Calculated properties

reaction CH2NCCH* → CHCN* + CH2* on Al/Cu-terminated θ-CuAl2(101); rev-vdW-DF2; N-C distance in the transition state (breaking bond): 2.02 Å; magnitude of the transition state's imaginary frequency (rigid slab): 389 cm-1; net Bader charge on the adsorbate in the transition state: -1.59 e; zero-point correction to the forward barrier: -0.10 eV